Simulation summary

Compound	Symmetry	Case	Functional	Volume per atom [Å³ per atom]
CoPtNi2Si4	Pm, #6	uniaxially strained by +1% along [001]	SevenNet-l3i5 (machine-learned potential)	12.8